crystal & space group & case & theory & remark & result \\
\hline
orthorhombic Ga2 Mn1 O8 W1 & Cmmm, orthorhombic & (010) face, 10.0 Å thin film & HSE06 & doubtful: it includes the strain energy of another functional's geometry & γ$_{surf}$ 0.22 J m-2 \\
cubic C1 Hf1 Ru3 & Pm-3m, cubic & - & vdW-DF-cx & - & density of states within about 0.4 eV of the Fermi energy 0.335 states/eV per atom \\
monoclinic Cd3 S4 Zn1 & Cc, monoclinic & - & HSE12s & - & calculated maximum bandgap in the neighbourhood of the Fermi energy 2.377 eV; calculated electronic gap between occupied and empty levels 2.377 eV \\
monoclinic Pt1 Ru6 Ta5 & C2/m, monoclinic & - & MS0 & - & density of states within about 0.4 eV of the Fermi energy 0.566 states/eV per atom \\
MnFe2Ni2 & P4/mmm & (110) surface, 3.5 Å film & PBEsol+DMFT & - & largest long-lived d-shell local moment in the paramagnetic state 3.978 Bohr magnetons; maximum short-time (τ = 0) d-shell moment 4.048 Bohr magnetons \\
orthorhombic Au1 Sb1 Sn1 & Pbca, orthorhombic & - & PBEsol & - & density of states within about 0.4 eV of the Fermi energy 0.309 states/eV per atom \\
trigonal Bi2 K3 Na3 & P3m1, trigonal & Rb-for-K substitution (next to 4 Bi, 1 K and 6 Na), site fraction 1/12 & HSE06 & - & ΔE$_{sub}$ 0.17 eV \\
Hf3Ti5Ru2 & P1 & - & PET-MAD-S 1.6 (machine-learned potential) & - & polycrystalline shear modulus in the Voigt-Reuss-Hill approximation 61.13 GPa; E$_{Hill}$ 158.6 GPa; Γ-point frequency of the computational cell's topmost phonon branch 273.3 cm^-1; energy relative to the composition-weighted average of Ti$_4$Ru and Hf$_4$Ru in their I4/m forms 24.44 meV/atom; Poisson's ratio (Voigt–Reuss–Hill average) 0.297; v$_L$ (polycrystal) 4.795 km/s \\